Simulation summary

Mg5Ag12Al2 in C2/m by r²SCAN → ρλ product along the least favorable axis 17.9 ×10⁻¹⁶ Ω m²
Ag1 Al2 La1 in Cmcm by r²SCAN → ρλ product along the least favorable axis 23.9 ×10⁻¹⁶ Ω m²